First-principles data

Formula, Space group, Method, Result
Rb2NaVF6, R-3m, r2SCAN+U shifted to the HSE06 gap, refractive index in the long-wavelength limit 1.47; high-frequency dielectric constant 2.16; refractive index at 589 nm 1.48; Abbe number Vd 84; direct absorption onset at α = 1 μm⁻¹ 3.74 eV; calculated E_onset − Eg 0.12 eV
AuIn, Pnma, r2SCAN meta-GGA, N(EF) including spin-orbit coupling 0.28 per eV per atom
Sc4Hf2Zr, Immm, r2SCAN meta-GGA, calculated band gap with SOC 0.00 eV
Ti3Fe5P4, Pm, r2SCAN meta-GGA, bulk modulus 171 GPa